Task: estimate the GW (G₀W₀@r²SCAN) result for HgMg3S2Se2 (space group Pmm2, #25).
Answer: calculated band gap E_g 2.7 eV

Q: What does MACE-MPA-0 (machine-learned potential) give for AuSbO2 (space group P21/m, #11)?
A: The V/N is 17 Å³/atom.

Q: What does DFT-PBEsol give for VWCu2 (space group Cmmm)?
A: The lowest ω_opt(Γ) (< 0 if imaginary) is 57.84 cm-1, the λ is 0.838 and the electronic mean free path ℓ at 300 K is 3.065 nm.

Q: What does optB88-vdW give for HfO (hafnium monoxide) (space group P-62m, #189)?
A: The V/N is 12 Å³/atom.

Task: estimate the DFT-r2SCAN result for Mg2Ge2P3Bi (space group C2, #5).
Answer: E_form -0.3 eV atom⁻¹

Task: estimate the LC-ωPBE result for Cs4Br3I (space group Cmmm, #65).
Answer: calculated min. direct gap 9.945 eV, shear modulus (VRH average) 4.94 GPa, Young's modulus E in the Hill approximation 12.78 GPa, polycrystalline Poisson's ratio ν (Hill average) 0.295, v_L (polycrystal) 2.167 km s⁻¹ and speed of sound (shear waves, polycrystal) 1.169 km s⁻¹

Q: What does DFT-HSE06 give for Ta3GaC (space group Cmcm, #63)?
A: The V/N is 15 Å³/atom.

Task: estimate the DFT-HSE06 result for Ga5Al3Sb4As4 (space group Amm2) (+3% uniaxial strain along [100], other dimensions held).
Answer: calculated min. direct gap 0.698 eV

Task: estimate the DFT-PBEsol result for TiAg2In (space group Fm-3m).
Answer: compression modulus 120 GPa

Q: What does DFT-r2SCAN give for LaAlSeS (space group Pm, #6) (under biaxial strain of +0.8% in the (001) plane)?
A: The lowest ω_opt(Γ) (< 0 if imaginary) is 119.8 cm-1.

Task: estimate the MACE-MPA-0 (machine-learned potential) result for In3GaAl2Sb6 (space group Cm, #8).
Answer: v_L (polycrystal) 3.793 km s⁻¹, speed of sound (shear waves, polycrystal) 2.022 km s⁻¹ and θ_D^el 210.1 K

Q: What does DFT-r2SCAN give for InGa3TiSb5 (space group R3m, #160) (at the lattice parameters of InGa3AlSb5)?
A: The magnetic moment is 0.1 Bohr magnetons per atom.

Q: What does BEEF-vdW give for NbS2 (niobium disulfide) (space group R-3m, #166) (under an applied pressure of 0.5 GPa)?
A: The V/N is 21 Å³/atom.

Q: What does DFT-PBEsol give for WZr2TiN4 (space group Pmm2, #25)?
A: The compression modulus is 299 GPa.

Q: What does DFT-r2SCAN give for MgAuPd2 (space group P4/mmm, #123)?
A: The electronic density of states near the Fermi level (within about 0.2 eV) is 0.455 states/eV per atom and the average band velocity magnitude at E_F is 5.860 10⁵ m/s.

Task: estimate the DFT-PBEsol result for Ti3TaZn2 (space group P-3m1, #164).
Answer: in-plane ρ_0 × λ (⊥ c) 12.62 10⁻¹⁶ Ω m², ρ_0 × λ (∥ c) 9.878 10⁻¹⁶ Ω m², polycrystalline Poisson's ratio ν (Hill average) 0.318, v_L (polycrystal) 5.131 km s⁻¹, speed of sound (shear waves, polycrystal) 2.652 km s⁻¹ and θ_D^el 353.7 K

Q: What does PET-MAD-S 1.6 (machine-learned potential) give for Au2ZnSnS3Te (space group Cm, #8) (at the lattice parameters of Au2CdSnS3Te)?
A: The lowest ω_opt(Γ) (< 0 if imaginary) is 34.41 cm-1.

Q: What does DFT-r2SCAN give for Ga2AsN (space group P-4m2)?
A: The highest phonon frequency at q = 0 for the cell used in the calculation is 468.7 cm-1 and the alloy formation enthalpy from the F-43m parent compounds GaAs and GaN is 342.9 meV per atom.

Task: estimate the DFT-HSE06 result for LaNiCuSi (space group P63mc, #186) (at the lattice parameters of SrNiCuSi).
Answer: calculated band gap E_g 0.0 eV

Task: estimate the DFT-HSE06 result for Ag2HgGeSSe3 (space group Cm).
Answer: V/N 26 Å³/atom

Q: What does WC give for Li6SbO5I (space group F-43m, #216)?
A: The E_form is -1.8 eV atom⁻¹.

Task: estimate the r²SCAN+D3(BJ)+SOC result for Ta3Ru (space group Immm).
Answer: E_form -0.3 eV atom⁻¹

Task: estimate the DFT-r2SCAN result for AgBC4N4 (silver tetracyanoborate) (space group P-43m, #215) ([001] axis strained by -3%, remaining dimensions unchanged) (remark: without LO-TO splitting).
Answer: maximum zone-center phonon frequency (no LO-TO splitting) 2335 cm-1

Q: What does DFT-r2SCAN give for beta-zirconium monosilicide?
A: The electronic density of states near the Fermi level (within about 0.2 eV) is 0.266 states/eV per atom, the average band velocity magnitude at E_F is 5.119 10⁵ m/s, the shear modulus (VRH average) is 96.55 GPa, the Young's modulus E in the Hill approximation is 238.2 GPa, the polycrystalline Poisson's ratio ν (Hill average) is 0.234 and the v_L (polycrystal) is 7.029 km s⁻¹.